Computed values

Compound, Symmetry, Case, Functional, Remark, a_iso(⁶⁷Zn) [MHz], ⁶⁷Zn dipolar hyperfine coupling T (A∥ = a_iso + 2T) [MHz]
alpha-Al2O3, R-3c, "N on O's site next to Zn on Al's site, charge 0, spin 1, about C1 symmetry, nucleus: Zn with 5 O at 1.91 to 2.22 Å and 1 N at 2.28 Å, part of the defect, 2.28 Å from the atom with the most spin", DD-PBE0 on HSE06 geometries, the isotropic part lacks core polarization, -11.2, 2.66
diamond cubic Si, "Fd-3m, No. 227", "Te–Zn defect pair (TeSi–ZnSi), charge +1, spin 1/2, about Cs symmetry, nucleus: Zn with 3 Si at 2.32 to 2.39 Å and 1 Te at 2.69 Å, part of the defect, 2.39 Å from the atom with the most spin", HSE06, probably depends on the cell's size; the isotropic part lacks core polarization, -21.4, 10.1
wurtzite ZnO, P63mc, "N on O's site next to Na on Zn's site, charge -1, spin 1/2, about C3v symmetry, nucleus: Zn with 1 N at 1.93 Å and 3 O at 1.98 to 2.01 Å, 1.93 Å from the atom with the most spin, mean of 3 alike", r²SCAN on HSE06 geometries, the isotropic part lacks core polarization, -30.4, -2.59
bixbyite In₂O₃, -, "N–Zn defect pair (NO–ZnIn), charge +3, spin 1/2, on the In site with 6 O at a mean 2.19 Å, about C1 symmetry, nucleus: Zn with 1 N at 1.93 Å and 3 O at 1.93 to 1.95 Å, part of the defect, 1.93 Å from the atom with the most spin", PBEsol on HSE06 geometries, the isotropic part lacks core polarization, 18.4, 5.70